Computed values

## thermal ALD of RuAl on Al-terminated RuAl(100) from Ru(C6H6)(chd), then AlH3(N(CH3)3), doses: 10 Pa for 2 s then 100 Pa for 10 s, with 5 s purges, chd: 1,3-cyclohexadiene
a mean-field microkinetic model on optB88-vdW//rev-vdW-DF2 (worse than guessing on published processes) results
remark: this model missed its lab check; growth from the precursor alone may be false; the model has no sink for the precursor's carbon, so any that stays limits growth; some by-products' volatility is assumed; the cycles deposit an excess of the co-reactant's metal, off the film's composition, with solid Al4C3 favoured; the co-reactant alone keeps depositing its own metal; not yet steady
net Ru loading per cycle at T = 300 °C: 0.28 atoms/nm²